{"formula": "α-Bi2SeO5", "xc": "optB88-vdW", "electron effective mass [m_0]": 0.62}
{"formula": "RuPd2NiSi4", "sg": "Pm", "case": "-2.4% uniaxial strain parallel to [100]", "xc": "PBEsol", "calculated energy band gap [eV]": 0.00}
{"formula": "HFeO2", "sg": "P-1", "case": "at 6 GPa", "xc": "LDA (VWN)", "net spin moment [μ_B/atom]": 0.00}
{"formula": "LaCoAl4", "sg": "Pmma", "xc": "PBE", "formation energy [eV atom⁻¹]": -0.52}